DFT results

## tetragonal barium tritelluride (BaTe3) in P-42_1m
HSE06 hybrid DFT results
theoretical band gap: 1.50 eV

## rhombohedral Ba2LaBiO6 in R-3
HSE06 hybrid DFT results
theoretical least direct gap: 3.90 eV
observed: Ba2LaBiO6 (monoclinic double perovskite, C2/m): optical gap = 1.77 eV (powder, diffuse reflectance)

## orthorhombic Ca2Co2GaGe5 in Ibam, NSP calculation
r2SCAN meta-GGA results
formation energy: -0.32 eV per atom

## rhombohedral Na3CuFe2O6 in R-3m
r2SCAN+U results
remark: the magnetic order is undecided
magnetic moment: 0.00 μB per atom

## BiInO3 in R-3
r2SCAN+rVV10 results
shear modulus: 34 GPa
Young's modulus: 85 GPa

## TaI2Br3 in Pmmn
HSE06 hybrid DFT results
theoretical band gap: 2.72 eV

## triclinic AgMg2F7 in P-1
r2SCAN meta-GGA results
formation energy: -2.74 eV per atom

## triclinic Mn2VSbO6 in P1
r2SCAN+U results
largest atomic moment: 4.17 μB
magnetisation: 0.20 T
lead of parallel spins over the best other order: -9.3 meV per magnetic atom

## BaLu2F8 in C2/c
PBE0 results
magnetic moment: 0.00 μB per atom

## Ca2BeF6 in C2
HSE06 hybrid DFT results
magnetic moment: 0.00 μB per atom

## NiAs-type titanium monosulfide
r2SCAN meta-GGA results
magnetic moment: 0.00 μB per atom

## SrGa2P2 in R-3m, temperature: 300
Boltzmann equation in PET-MAD, on a structure that the potential relaxed and DFT didn't results
share of the lattice thermal conductivity that is tunnelling between modes at 300 K by the Boltzmann equation in a learned potential: 1 %
share of the heat-carrying phonons' scattering that is by four-phonon collisions at 300 K by the Boltzmann equation in a learned potential: 8 %
free path beyond which half of the heat is carried at 300 K by the Boltzmann equation in a learned potential: 48.5 nm